PdSnF6 (R-3): calculated and measured properties

### Lattice constant c
| source | value | notes |
|---|---|---|
| r²SCAN | 14.57 Å | calculated |
| expt. | 14.64 Å | LiSbF6 type |